Simulation summary

Task: estimate the PBEsol on HSE06+D3(BJ) geometries result for an O dangling bond (backed by two Al) with F in place of the O (charge 0; 2.0 Å into the amorphous Al2O3 from the interface; nearest its centre are F at 0.0 Å, Al at 1.8 Å and Al at 2.0 Å) in a stack of 1L MoS2 covered by amorphous Al2O3 (remark: atoms' shifts narrowly missed their lab check; one small model of the interface).
Answer: defect-induced Al 2p core-level binding-energy shift without final-state effects, for an individual atom 1.8 Å from the defect centre 0.21 eV, defect-induced Al 2p core-level binding-energy shift without final-state effects, for an individual atom 2.0 Å from the defect centre 0.21 eV, defect-induced O 1s core-level binding energy shift (initial-state approximation, single atom at 2.6 Å from the defect centre, lower-valued of 2 groups there) 0.05 eV, initial-state O 1s BE shift due to the defect for the atom with the higher of 2 distinct values 2.6 Å from its center 0.13 eV, defect-induced O 1s core-level binding-energy shift without final-state effects, for an individual atom 2.7 Å from the defect centre 0.07 eV and defect-induced O 1s core-level binding-energy shift without final-state effects, for an individual atom 2.8 Å from the defect centre 0.05 eV

Q: What does PBEsol on HSE06 geometries give for an O vacancy (charge -2; 5.2 Å into the amorphous Al2O3 from the interface; nearest its centre are Al at 1.6 Å, Al at 1.8 Å and Al at 2.2 Å) in a stack of bilayer of a-Al2O3 on top of a-SiO2 (remark: atoms' shifts narrowly missed their lab check; one small model of the interface)?
A: The defect-induced Al 2p core-level binding-energy shift without final-state effects, for an individual atom 1.6 Å from the defect centre is -1.68 eV, the defect-induced Al 2p core-level binding-energy shift without final-state effects, for an individual atom 1.8 Å from the defect centre is -1.21 eV, the defect-induced Al 2p core-level binding-energy shift without final-state effects, for an individual atom 2.2 Å from the defect centre is -0.48 eV, the defect-induced Al 2p core-level binding-energy shift without final-state effects, for an individual atom 2.3 Å from the defect centre is -0.85 eV, the defect-induced O 1s core-level binding-energy shift without final-state effects, for an individual atom 2.4 Å from the defect centre is -0.61 eV and the defect-induced O 1s core-level binding-energy shift without final-state effects, for an individual atom 2.6 Å from the defect centre is -0.54 eV.

Q: What does PBEsol on HSE06 geometries give for a Si dangling bond (backed by two Si and one O) (charge 0; spin moment 1 μB; 0.6 Å into the Si from the interface; nearest its centre are Si at 0.0 Å, O at 1.7 Å and Si at 2.3 Å) in a stack of Al2O3 on (001) silicon (remark: atoms' shifts narrowly missed their lab check; one small model of the interface)?
A: The defect-induced Al 2p core-level binding-energy shift without final-state effects, for an individual atom 3.4 Å from the defect centre is 0.01 eV, the defect-induced O 1s core-level binding-energy shift without final-state effects, for an individual atom 3.4 Å from the defect centre is -0.04 eV, the initial-state contribution to the defect-induced Si 2p binding-energy shift ΔEB, averaged over 2 atoms at a distance of 3.6 Å from the defect center is 0.03 eV, the defect-induced O 1s core-level binding-energy shift without final-state effects, for an individual atom 3.7 Å from the defect centre is -0.02 eV, the defect-induced Si 2p core-level binding-energy shift without final-state effects, for an individual atom 3.8 Å from the defect centre is 0.00 eV and the defect-induced O 1s core-level binding-energy shift without final-state effects, for an individual atom 3.8 Å from the defect centre is 0.05 eV.

Q: What does PBEsol on HSE06 geometries give for an N dangling bond (backed by two Al and one Ga) with O in place of the N (charge 0; 1.0 Å into the Al0.25Ga0.75N from the interface at the N face (000-1) of Al0.25Ga0.75N; nearest its centre are O at 0.0 Å, Al at 1.8 Å and Al at 1.8 Å) in a stack of slab of Al0.25Ga0.75N with SiO2-covered polar faces (remark: atoms' shifts narrowly missed their lab check; one small model of the interface)?
A: The initial-state contribution to the defect-induced Al 2p binding-energy shift ΔEB, averaged over 2 atoms at a distance of 1.8 Å from the defect center is 0.24 eV, the defect-induced Ga 2p core-level binding-energy shift without final-state effects, for an individual atom 1.9 Å from the defect centre is 0.24 eV, the defect-induced Ga 2p core-level binding-energy shift without final-state effects, for an individual atom 2.8 Å from the defect centre is -0.04 eV, the defect-induced N 1s XPS binding energy shift in the initial-state approximation, averaged over the 2 atoms forming the lower-valued of 2 sets located 2.9 Å from the center of the defect is -0.04 eV, the initial-state N 1s BE shift due to the defect for the atom with the higher of 2 distinct values 2.9 Å from its center is 0.03 eV and the defect-induced O 1s core-level binding energy shift (initial-state approximation, single atom at 3.0 Å from the defect centre, lower-valued of 2 groups there) is -0.11 eV.

Q: What does PBEsol on r2SCAN geometries give for N on O's site (1.6 Å into the amorphous HfO2 from the electrode's outer plane; nearest its centre are N at 0.0 Å, Al at 1.8 Å and Hf at 2.0 Å) in a stack of amorphous HfO2 sandwiched between Ti3AlC(001) electrodes (remark: atoms' shifts narrowly missed their lab check; one small model of the interface; the stack's own moments are left out)?
A: The defect-induced Al 2p core-level binding-energy shift without final-state effects, for an individual atom 3.7 Å from the defect centre is -0.02 eV, the defect-induced O 1s core-level binding-energy shift without final-state effects, for an individual atom 3.7 Å from the defect centre is -0.02 eV and the defect-induced Ti 2p core-level binding-energy shift without final-state effects, for an individual atom 3.7 Å from the defect centre is 0.00 eV.

Task: estimate the PBEsol on HSE06 geometries result for interstitial H (charge -1; 4.7 Å into the amorphous Al2O3 from the interface; nearest its centre are H at 0.0 Å, Al at 1.8 Å and Al at 1.8 Å) in a stack of bilayer of a-HfO2 on top of a-Al2O3 (remark: atoms' shifts narrowly missed their lab check; one small model of the interface).
Answer: defect-induced Al 2p core-level binding-energy shift without final-state effects, for an individual atom 3.1 Å from the defect centre -0.10 eV, defect-induced O 1s core-level binding-energy shift without final-state effects, for an individual atom 3.2 Å from the defect centre -0.10 eV and defect-induced O 1s core-level binding-energy shift without final-state effects, for an individual atom 3.3 Å from the defect centre -0.46 eV